DFT results

NbTeF2 [P4/mmm], biaxially strained by +3.6% in the (001) plane by r2SCAN → atomic volume 23.9 Å³ per atom
Ga7P3Sb4 [R3m], +2% [0001] uniaxial strain by PBEsol → atomic volume 25.1 Å³ per atom
CoCuAl2 [P4/mmm] by PBE → atomic volume 12.5 Å³ per atom
KCo3Al8O17 [R3m] by PBE+U → atomic volume 10.9 Å³ per atom
HfFeSe [F-43m], +1.2% [111] uniaxial strain by PBE → atomic volume 16.4 Å³ per atom
Hf2Ta3WC6 [C2], -2% [100] uniaxial strain by SevenNet-l3i5 (machine-learned potential) → atomic volume 11.5 Å³ per atom
ordered PbHf0.5Ti0.5O3 [Imm2] by SevenNet-0 (machine-learned potential) → atomic volume 13.7 Å³ per atom
In3Ag5O4 [C2/m] by PBEsol → atomic volume 18.5 Å³ per atom